Computed values

Q: What does DFT-PBEsol give for Co3NiSi8 [Cmmm]?
A: The mean atomic volume is 12.6 Å³/atom.